Calculated properties

With r2SCAN+rVV10, we obtain for Tl2HgCl3F [Immm] a distance to the next valence band of 0.19 eV.